Calculated properties

Q: What does HSE06 give for BaLiP in P6̄m2, #187?
A: The computed bandgap energy is 1.4 eV.

Task: estimate the r2SCAN result for La₈Li₂O₂₆Si₆ in P3̄, #147.
Answer: B_0 90 GPa

Task: estimate the r2SCAN result for CdCu₂GeS₂Se₂ in C2, #5.
Answer: shear modulus 27 GPa and E 72 GPa

Task: estimate the r2SCAN result for As₄CsIr₄LaRu₄Si₄Sr₂ in P4mm, #99.
Answer: degree of flatness of the equilibrium particle shape 3.93, surface energy weighted by Wulff facet area fractions 0.68 J m⁻² and formation energy at a particle size of 5 nm -0.660 eV/atom

Q: What does r2SCAN give for BaCa₉Ir₂₀ in P3̄m1, #164?
A: The V/N is 18 A^3/atom.

Q: What does r2SCAN give for Co₂P (110) in Fm3̄m, #225 (remark: on (110), with the saddle 0.33 eV below the gas)?
A: The r2SCAN activation energy for H₂O dissociation from the gas phase is 0.00 eV.

Task: estimate the r2SCAN result for InSi₂₃ (111) in Pm3̄n, #223 (remark: on the Si side of (111), next to Si).
Answer: final-state energy for H₂ dissociation onto adjacent sites (r2SCAN) -2.16 eV

Q: What does r2SCAN give for Co₉TiW₂ in R3̄m, #166?
A: The V/N is 11 A^3/atom.